Simulation summary

Formula  Space group  Theory  Remark  Total magnetic moment per atom [μB/atom]
Cu3MnN  P4/mmm, no. 123  r2SCAN meta-GGA  not the ground state  0.66